formula  symmetry  case  method  formation enthalpy [eV]
ZrNi12  I4/mmm  neutral Ni vacancy (12-fold site), 26-atom cell, Zr-rich  MACE-MPA-0 (machine-learned potential)  1.23